Formula, System, Theory, Remark, Result
free-standing wurtzite (P6_3mc) GaN(0001) slab with 7 cation layers, "2×2 lateral cell, 3 adsorbed OH⁻ on the positive polar face and 3 H⁺ on the negative one, 1 In on Ga sites per 35 Å² in the first cation layer of the negative face", PBEsol on r²SCAN+rVV10 geometries, not checked against measurements; sensitive to the arrangement of H, vacuum-level offset of the doped film minus that of the undoped film (positively polarized surface relative to negatively polarized surface) 0.02 eV
Pca2_1 ZrO₂ (001) slab in vacuum (6 cation layers), "polar axis c, 1×2 cell, with 2 × (OH⁻ added on the positive face and H⁺ added on the negative face), doped with 1 La for Zr and 1 interstitial H per 53 Å² cell, dopants in the middle layers", r²SCAN+rVV10, not checked against measurements; includes a rearrangement of a face; sensitive to the arrangement of H; its sign can depend on which middle layer the dopants took, vacuum-level offset of the doped film minus that of the undoped film (positively polarized surface relative to negatively polarized surface) -1.05 eV
a free-standing (101) film of 6 cation layers cut from tetragonal (P42/nmc) ZrO2, "indexed on a 3.6 × 3.6 × 5.2 Å cell, with 2 H2O taken up on each face, doped with 1 Ti for Zr per 45 Å² cell, dopants in the outermost cation layer", r²SCAN+rVV10, not checked against measurements; sensitive to the arrangement of H, vacuum-level offset of the doped film minus that of the undoped film (dopant-side face relative to the opposite face) 0.24 eV
Pca2_1 Hf₀.₅Zr₀.₅O₂ (100) slab in vacuum (6 cation layers), "polar axis c, Hf and Zr in alternate planes, 1×2 cell, bare, doped with 1 Ta for Hf and 1 N for O per 51 Å² cell, dopants in the middle layers", PBEsol on r²SCAN+rVV10 geometries, not checked against measurements; the doped film is only metastable; its sign can depend on which middle layer the dopants took, vacuum-level step of the doped film minus that of the undoped film (each as the originally higher-level face minus the other) -0.10 eV
"slab model of the tetragonal ZrO₂ (101) surface (P42/nmc, free-standing, 6 cation layers)", "indexed on a 3.6 × 3.6 × 5.2 Å cell, with 2 H2O taken up on each face, doped with 2 Y for Zr and 1 O vacancy per 45 Å² cell, dopants in the outermost cation layer", r²SCAN on r²SCAN+rVV10 geometries, not checked against measurements; sensitive to the arrangement of H, vacuum-level offset of the doped film minus that of the undoped film (dopant-side face relative to the opposite face) -1.20 eV
"slab model of the tetragonal HfO₂ (101) surface (P42/nmc, free-standing, 6 cation layers)", "indexed on a 3.6 × 3.6 × 5.2 Å cell, with 2 H2O taken up on each face, doped with 1 La for Hf and 1 interstitial H per 45 Å² cell, dopants in the outermost cation layer at the face with the lower vacuum level before doping", PBEsol on r²SCAN+rVV10 geometries, not checked against measurements; includes the doped film's leaving its phase; sensitive to the arrangement of H, vacuum-level step of the doped film minus that of the undoped film (each as the originally higher-level face minus the other) 2.29 eV
Pca2_1 ZrO₂ (001) slab in vacuum (6 cation layers), "polar c axis, 1×2 cell, 2 OH⁻ on the P+ face and 2 H⁺ on the P− face, 2 Dy_Zr + 1 V_O per 53 Å² cell, Dy in the outermost cation layer of the P+ face", PBEsol on r²SCAN+rVV10 geometries, not checked against measurements; includes a lasting rearrangement of the host; sensitive to the arrangement of H, vacuum-level offset of the doped film minus that of the undoped film (positively polarized surface relative to negatively polarized surface) 0.20 eV
Pca2_1 HfO₂ (001) slab in vacuum (6 cation layers), "c as the polar axis, (1×2) cell, adsorbates: 2 OH⁻ (positive face) and 2 H⁺ (negative face), defects per 52 Å² cell: 2 Sc_Hf and 1 V_O, dopant site: outermost cation layer at the negative polar face", r²SCAN on r²SCAN+rVV10 geometries, not checked against measurements; sensitive to the arrangement of H, vacuum-level offset of the doped film minus that of the undoped film (positively polarized surface relative to negatively polarized surface) 0.05 eV